Computed values

Within r2SCAN+rVV10//rev-vdW-DF2, atomic Al adsorbed on Al/Rh-terminated RhAl(110) (remark: the same calculation in rev-vdW-DF2 missed its lab check) is found to have an E_f vs. bulk Al of -0.55 eV. Within RPBE + harmonic transition-state theory, C_i diffusion in cubic Fe in Im-3m (FM, p(CH4) = p(H2) = 1 bar, dilute limit assumed, compound formation neglected) (remark: this method missed its lab check on diffusivities; beyond the dilute limit, so only a formal value) is found to have a log10 permeability in atoms/(m·s) at 800 °C of 16.5. A hydroxyl's O at an O vacancy holding two H (charge +2) in low-density a-InGaZnO4 (ρ = 5.53 g/cm³) was studied in LAK ΔSCF on r2SCAN geometries (remark: a learned potential made the glass; some sites include a lasting rearrangement of the glass), where its 1-standard-deviation spread of the O 1s XPS chemical shift over 8 sites equals 0.39 eV. Within DFT (PBEsol), Mg_i diffusion in ferroelectric orthorhombic HfO2 (path: the lowest for long-range travel along one line, charge +2) (remark: not checked against measurements) is found to have a lowest eigenvalue of the saddle-point elastic dipole tensor relative to the orientation-averaged ground state (positive for lattice expansion) of -14.1 eV, an intermediate principal value of the saddle-point elastic dipole tensor relative to the orientation-averaged ground state (positive = expansive) of -1.0 eV and a highest principal value of the activation elastic dipole tensor (saddle point minus orientation-averaged ground state, positive for expansion) of 10.8 eV. Within B3LYP-D4/C-PCM, the first intermediate on the reaction profile for Si-O bond breaking in water with HCl as the etchant (SiO2 represented by the SiF3-OSiH3 cluster) (3 further explicit waters, etchant at 1 mol/L, its parts already together, associative path; at this point: adduct) is found to have a Si–O distance to the leaving group of 1.629 Å. Within r2SCAN ΔSCF, an O atom (of a hydroxyl; neighbours Zn at 2.01 Å (which has 4 O), Zn at 2.08 Å (5 O), In at 2.25 Å (5 O); H at 0.991 Å; 0.99 Å from the defect) at interstitial H (charge +1; as a hydroxyl; nearest metals Zn at 2.4 Å, In at 2.8 Å, Zn at 2.8 Å, Zn at 2.8 Å and In at 2.9 Å) in a-InZnO (In:Zn = 1:5) (remark: a learned potential made the glass; includes a lasting rearrangement of the glass; without the cell's charged background, about 0.2 eV higher per unit of positive charge) is found to have an O 1s chemical shift in binding energy, referenced to the average of all O sites in the defect-free film of 1.40 eV. Within optB88-vdW//rev-vdW-DF2, Ru(acac)2(CO)2 adsorbed on Ru(0001) precovered with 12.6 Si per nm² (1.59 nm² cell, acac: acetylacetonate) (remark: the same calculation in rev-vdW-DF2 missed its lab check on clean surfaces; the surface itself rearranges; an adsorbed state may be short-lived; the layer has a lower arrangement that the search missed; the search may have missed a lower arrangement of the layer) is found to have a chemisorption or physisorption energy (negative if bound) of -0.99 eV. A C atom (in CH3; bonded to 3 H, and to Al of the surface) of reacted InMe3 (split into C2H6In (on Al) and CH3 (on Al)) on bare Al(111) surface (θ = 0.91 nm⁻²) was studied in r2SCAN on r2SCAN+rVV10 geometries (remark: other products may be lower), where its Bader charge on C in the ground state equals -0.66 e, its atoms-in-molecules (AIM) charge on C with the core vacancy present and its charge counted equals -1.37 e and its number of electrons gained by the adsorbate on core-hole formation from Bader analysis, which overestimates the charge transfer equals 0.50. the aqueous cleavage of the Si-Si bond of SiH3-SiH3 (a cluster model of silicon) by HF2⁻ with NH4⁺ (3 further explicit waters, etchant at 1 mol/L, its parts already together, associative path) was studied in B3LYP-D4/C-PCM (remark: this method missed its lab check), where its Gibbs free energy increase at 25 °C between the two points that define the ωB97M-V barrier equals 131.9 kJ/mol. Within optB86b-vdW on r2SCAN geometries, the point defect Ni_Ti in orthorhombic TiSi2 in Fddd (remark: not checked against measurements) is found to have a solution energy of Ni relative to bulk Ni and bulk Ti of 2.08 eV. Within ωB97X-D3(BJ), gaseous CrOF4⁻ (doublet, anion of: tetrafluorooxochromium) is found to have a zero point energy (ZPE) of 0.353 eV, a harmonic frequency of the softest vibrational mode of 84 cm-1 and a highest harmonic frequency of 1173 cm-1. Within DFT (r2SCAN), the Sb_Si-Vac_Si associate in Si (spin-polarized, total moment 0 μB at charge state +1 and 1 μB at charge state 0) (remark: the spin is unsure; such values missed their lab check) is found to have a luminescence band width at 0 K for capture of an electron by the defect with charge +1 of 0.09 eV.